r2SCAN with semicore states run on amorphous InGaZnO_x (In/Ga/Zn molar ratio 2/1/2), Zn atom (bonded to 4 O at 1.91 to 2.02 Å) (the 3rd highest in coupling of 3 such), pristine, quenched model 6 (remark: such values missed their lab check; a learned potential made the glass) finished: quadrupole coupling C_Q of ⁶⁷Zn = -18.8 MHz